Calculations on B2 ScMg [No. 221] with DFT-r2SCAN yield a density ρ of 2.47 g/cm3, an energy relative to competing phases of -3 meV/atom, a cohesive energy of the solid of 2.91 eV atom⁻¹ and a Fermi-level density of states of 1.01 per eV per atom. With DFT-r2SCAN, we obtain for CaAg$_{2}$SnS$_{4}$ [No. 111] a magnetic moment per atom of 0.0 Bohr magnetons per atom. With DFT-r2SCAN, we obtain for TbYAl [No. 62] (non-spin-polarized) a volume per atom of 27 Å³/atom. Calculations on Sc2TeS2 [Immm] with diffusion Monte Carlo on cohesion (with LDA's fixed nodes, against r2SCAN) yield a change in cohesive energy on going from DFT to diffusion QMC of -0.06 eV atom⁻¹.